Computed values

Compound	Space group	Case	Theory	Remark	Result
cubic NaAg3HfSe4	P-43m	-	PET-OMAD-S (machine-learned potential)	-	aggregate compressional wave velocity V_P 2.760 km s⁻¹; transverse sound velocity v_t of the polycrystalline aggregate 1.173 km s⁻¹; Debye temperature from elastic wave velocities 131.8 K
delta-WN	P-6m2	-	SevenNet-0 (machine-learned potential)	without LO-TO splitting	top zone-centre optical mode 309 cm^-1
rhombohedral CsNa2RhCl6	R-3	in the unit cell of CsAg2RhCl6	HSE06	-	theoretical lowest direct bandgap 3.781 eV
hexagonal CaCdPH	P63mc	-	MS-B86bl	-	heat of formation -0.56 eV atom⁻¹
tetragonal ordered Ga0.8Al0.2As	I-4	-	PBEsol	-	heat of formation -0.34 eV atom⁻¹
triclinic RbTaSI3Cl	P1	-	r2SCAN	-	static dielectric constant κ 7.3
tetragonal TaF4 (tantalum tetrafluoride)	I4/mmm	-	r2SCAN+D3(BJ)	doubtful	c lattice constant 7.884 Å
cubic K2CaMgF6	Fm-3m	-	PET-MAD-S 1.6 (machine-learned potential)	-	Voigt–Reuss–Hill shear modulus 31.80 GPa; aggregate Young's modulus Y (VRH) 81.80 GPa; elastic stiffness coefficient c11 134.8 GPa; elastic stiffness coefficient c12 28.15 GPa; elastic stiffness coefficient c44 22.20 GPa; polycrystalline Poisson's ratio ν (Hill average) 0.286
orthorhombic InAsS3	Cmc21	-	r2SCAN+D3(BJ)	-	CBM effective mass 0.43 m₀
tetragonal MgNb2Rh3	P4/mmm	-	HSE06	-	theoretical band-gap energy 0.00 eV
WCo3Si4	R3	-	PET-OMat-S (machine-learned potential)	-	Voigt–Reuss–Hill shear modulus 82.81 GPa; aggregate Young's modulus Y (VRH) 216.7 GPa; elastic stiffness coefficient c11 292.3 GPa; elastic stiffness coefficient c12 120.8 GPa; elastic stiffness coefficient c13 141.5 GPa; elastic stiffness coefficient c33 302.4 GPa
cubic Hf3RuCN3	Pm-3m	-	HSE06	without LO-TO splitting	top zone-centre optical mode 630 cm^-1